ordered Mg0.25Zn0.75O (P3m1, No. 156), (11-20) slab, d_slab = 8.1 Å; vdW-DF; ionization energy: 5.7 eV